clean Si(100)-p(2×2) with buckled dimers, reacted SiMe3(NHSiMe3) (split into C3H9Si (on Si) and C3H10NSi (on Si)), adsorbed at an areal density of 0.85/nm²
functional: r²SCAN on r²SCAN+rVV10 geometries
remark: other products may be lower
shift of the vacuum level by the adsorbate (relative to the adsorbate-free surface): -0.71 eV

Hf in place of one Rh atom 5.2 Å below the Rh(110) surface
functional: rev-vdW-DF2
remark: this method missed its lab check on pure metals
substitution energy (Hf taken from solid Hf, Rh returned to solid Rh): -2.50 eV

SiMe3(NMe2) adsorbed on bare α-Al2O3(0001), molecular adsorbate, areal density 0.73 nm⁻²
functional: RPBE-D3//r²SCAN+rVV10
remark: not checked against measurements
adsorption energy (negative if bound): -2.26 eV

α-quartz silica, substitutional arsenic impurity at the oxygen site, N↑ − N↓ equivalent to 1 μB at q = 0 and 0 μB at q = -1
functional: HISS
remark: a lower state was found; such values missed their lab check
emission width at 0 K (electron capture at charge 0): 0.61 eV
emission width at 0 K (hole capture at charge -1): 0.62 eV

gaseous Si(OEt)2, name: diethoxosilicon
functional: ωB97M-V//ωB97X-D3(BJ)
remark: more diffuse functions might bind the anion more; the ion is at best metastable
Si 3p share of the extra electron's orbital in the relaxed anion: 79 %
O 2p share of the extra electron's orbital in the relaxed anion: 9 %
share of the extra electron's orbital in the relaxed anion that lies outside the free atoms' occupied shells: 10 %
root-mean-square radius of the extra electron's orbital in the relaxed anion: 2.6 Å

the gas-phase reaction AgCl(NCMe) → AgCl + MeCN, NCMe: acetonitrile
functional: a collision-limit estimate on PBE0-D3(BJ)
remark: not checked against measurements
log10 of an upper bound on the high-pressure rate constant in s⁻¹ (200 °C): 4.6
log10 of an upper bound on the high-pressure rate constant in s⁻¹ (300 °C): 6.8
log10 of an upper bound on the high-pressure rate constant in s⁻¹ (400 °C): 8.4

organosilicate glass (SiCOH) with CH3/Si = 2/3 (Si₂₇C₁₈O₄₅H₅₄ model), reaction Si-O + CH3OH → Si-OCH3 + H-O of one molecule with one Si-O bond, lowest value found among bonds of this type
functional: rev-vdW-DF2 on r²SCAN+rVV10 geometries
remark: the same calculation in r2SCAN+rVV10 missed its lab check on reaction energies; the glass is a bond-switching model
reaction energy (from the free gas and the empty glass, negative if favourable): -0.48 eV

the reaction SiFI3* → SiI3* + F* on Si-terminated NbSi2(10-12)
functional: r²SCAN+rVV10//rev-vdW-DF2
remark: not checked against measurements
reaction energy (each species adsorbed separately): -0.90 eV

gas-phase ion-pair formation e⁻ + Ru(OMe) → Ru⁺ + OCH3⁻ + e⁻
functional: CCSD(T)//ωB97X-D3(BJ)
remark: not checked against measurements; an atom's spin-orbit lowering may be too small
thermochemical threshold energy at 0 K: 8.46 eV

zirconium monosilicide (ZrSi) (space group Cmcm), 0.2 at.% Si-rich
functional: RPBE + dilute-defect thermodynamics
remark: the same calculation in r2SCAN missed its lab check on diffusion in compounds; a lower path may exist
effective activation energy at 300 °C of diffusion by the Zr vacancy, formation plus migration (along c): 3.83 eV
effective activation energy at 300 °C of diffusion by the Si antisite-vacancy pair, formation plus migration (along c): 3.06 eV
effective activation energy at 300 °C of diffusion by the Zr interstitial, formation plus migration (along c): 10.42 eV

t-Hf₀.₅Zr₀.₅O₂ (100) slab in vacuum (P42/nmc, 8 cation layers), indices for lattice parameters 3.6, 3.6 and 5.2 Å, cation planes alternately Hf and Zr, ε_biaxial = -3%, pristine surfaces
functional: r²SCAN on r²SCAN+rVV10 geometries
remark: not checked against measurements
energy of the equally strained crystal that it was cut from relative to the bulk monoclinic (P21/c) phase without strain: 143.6 meV per cation

the reaction CH3OH* → CH2OH* + H* on Ni/Si-terminated NiSi(111)
functional: RPBE//rev-vdW-DF2
remark: not checked against measurements
reaction energy (each species adsorbed separately): -0.34 eV